{"formula": "Au1 Ba1 Bi1", "sg": "P63/mmc, No. 194", "xc": "r²SCAN", "enthalpy of formation [eV atom⁻¹]": -0.93}
{"formula": "La2 O7 Ti2", "sg": "C2/m, No. 12", "xc": "MACE-MPA-0 (machine-learned potential)", "enthalpy of formation [eV atom⁻¹]": -3.48}
{"formula": "SnCdTeSe", "sg": "P4/mmm", "xc": "MS-B86bl", "remark": "doubtful: it includes the strain energy of another functional's geometry", "enthalpy of formation [eV atom⁻¹]": -0.29}
{"formula": "Cu2 O2 Se2 Sr2 Zn1", "sg": "I4/mmm, No. 139", "xc": "GAM", "enthalpy of formation [eV atom⁻¹]": -1.12}
{"formula": "ordered Cu2Cd0.5Hg0.5Br4", "sg": "Amm2, No. 38", "xc": "r2SCAN+D3(BJ)", "remark": "doubtful: it includes the strain energy of another functional's geometry", "enthalpy of formation [eV atom⁻¹]": -0.64}
{"formula": "CsBrF6", "sg": "R-3m", "xc": "AM05", "enthalpy of formation [eV atom⁻¹]": -1.62}
{"formula": "Li1 Se3 Ta1", "sg": "Pnma, No. 62", "xc": "GGA-PBEsol", "enthalpy of formation [eV atom⁻¹]": -0.72}
{"formula": "Al2 C1 N1 Y6", "sg": "P4/mmm, No. 123", "xc": "r²SCAN", "enthalpy of formation [eV atom⁻¹]": -0.85}
{"formula": "Ru3Ag2Co7", "sg": "P3m1", "xc": "BEEF-vdW", "remark": "doubtful: it includes the strain energy of another functional's geometry", "enthalpy of formation [eV atom⁻¹]": 0.26}
{"formula": "Pt4Au2Ag3", "sg": "C2/m", "xc": "PET-OMat-S (machine-learned potential)", "enthalpy of formation [eV atom⁻¹]": 0.02}
{"formula": "Zn4S3Se", "sg": "P-4m2", "xc": "N12", "enthalpy of formation [eV atom⁻¹]": -0.73}
{"formula": "Al3 Cu1 P2 Te2", "sg": "P-4m2, No. 115", "xc": "vdW-DF-cx", "enthalpy of formation [eV atom⁻¹]": -0.39}
{"formula": "Hf3ZrFe4", "sg": "P4/mmm", "xc": "MS-PBEl", "remark": "doubtful: it includes the strain energy of another functional's geometry", "enthalpy of formation [eV atom⁻¹]": -0.34}
{"formula": "Ag1 Au6 Ta1", "sg": "C2/m, No. 12", "xc": "GGA-PBEsol", "enthalpy of formation [eV atom⁻¹]": -0.05}
{"formula": "Bi1 In4", "sg": "P-3m1, No. 164", "xc": "TM", "enthalpy of formation [eV atom⁻¹]": 0.01}
{"formula": "Sc3TiSn2N2", "sg": "P3m1", "xc": "rev-vdW-DF2", "remark": "doubtful: it includes the strain energy of another functional's geometry", "enthalpy of formation [eV atom⁻¹]": -1.36}
{"formula": "Cl1 F3 K2 Pd1", "sg": "Amm2, No. 38", "xc": "LDA", "enthalpy of formation [eV atom⁻¹]": -2.13}
{"formula": "Sb6 Sc1 Y5", "sg": "C2/m, No. 12", "xc": "vdW-DF", "remark": "doubtful: it includes the strain energy of another functional's geometry", "enthalpy of formation [eV atom⁻¹]": -1.15}
{"formula": "CuSn3", "sg": "Pm-3m", "xc": "r²SCAN", "enthalpy of formation [eV atom⁻¹]": 0.38}
{"formula": "Au3 Cd1 Mn1", "sg": "P21/m, No. 11", "xc": "SevenNet-0 (machine-learned potential)", "enthalpy of formation [eV atom⁻¹]": -0.11}
{"formula": "Co2 Ge1 Pt1 Si2", "sg": "Amm2, No. 38", "xc": "LDA", "remark": "doubtful: it includes the strain energy of another functional's geometry", "enthalpy of formation [eV atom⁻¹]": -0.42}
{"formula": "Al1 Cu1 Pt2", "sg": "Cmmm, No. 65", "xc": "r²SCAN", "enthalpy of formation [eV atom⁻¹]": -0.71}
{"formula": "K2NaGeOF5", "sg": "I4mm", "xc": "SevenNet-l3i5 (machine-learned potential)", "enthalpy of formation [eV atom⁻¹]": -2.58}
{"formula": "Y2Ni4InSi3", "sg": "P-4m2", "xc": "LAK", "remark": "doubtful: it includes the strain energy of another functional's geometry", "enthalpy of formation [eV atom⁻¹]": -0.58}
{"formula": "In4Al3P6Sb", "sg": "R3m", "xc": "r2SCAN+rVV10", "enthalpy of formation [eV atom⁻¹]": -0.41}
{"formula": "Al5 Co6 Ti1", "sg": "Cmmm, No. 65", "xc": "GGA-PBEsol", "enthalpy of formation [eV atom⁻¹]": -0.62}
{"formula": "C7 Pb1 Si4", "sg": "Amm2, No. 38", "xc": "rev-vdW-DF2", "enthalpy of formation [eV atom⁻¹]": 1.09}
{"formula": "F6 Fe1 Rb1", "sg": "R-3, No. 148", "xc": "MS1", "enthalpy of formation [eV atom⁻¹]": -2.15}
{"formula": "Sc4SbTe2Se", "sg": "I4/mmm", "xc": "SOGGA", "enthalpy of formation [eV atom⁻¹]": -1.21}
{"formula": "Ag5 Nb1", "sg": "P4/mmm, No. 123", "xc": "TM", "remark": "doubtful: it includes the strain energy of another functional's geometry", "enthalpy of formation [eV atom⁻¹]": 0.11}
{"formula": "KAlSeTe", "sg": "P21", "xc": "GGA-PBEsol", "enthalpy of formation [eV atom⁻¹]": -0.90}
{"formula": "ordered Cd0.125Zn0.875S0.875Se0.125", "sg": "P3m1, No. 156", "xc": "PBEsol+D3(BJ)", "enthalpy of formation [eV atom⁻¹]": -0.80}